CHGNet 0.3.0 (machine-learned potential) run on Co2LaB2 (space group I4/mmm), uniaxial strain ∥ [001]: +1% finished: mean atomic volume = 13.0 Å³ per atom